We ran HSE06@PBE on a 2D slab of SnSb2Te4 (+3% in-plane biaxial strain) and found that its ionization energy is 5.22 eV.